Computed values

Calculations on an O atom (bonded to 2 In, 1 Ga and 1 Zn; to 1 In, 1 Ga and 1 Zn without the defect; 2.84 Å from the defect) at interstitial H (charge -1; as H on metal; nearest metals Ga at 1.6 Å, Zn at 2.9 Å, Ga at 3.2 Å, In at 3.2 Å and Ga at 3.3 Å) in a-InGaZnO4 with LAK on r2SCAN geometries (remark: such values missed their lab check; a learned potential made the glass; usually not the lowest form at this charge) yield a nuclear quadrupole coupling constant C_Q of ¹⁷O of 4.33 MHz.